Simulation summary

Calculations on trigonal Hf2TiCN2 (P3m1, No. 156) with GGA-PBE yield a density of states N(E) averaged over approximately EF ± 0.4 eV of 0.289 states/eV per atom.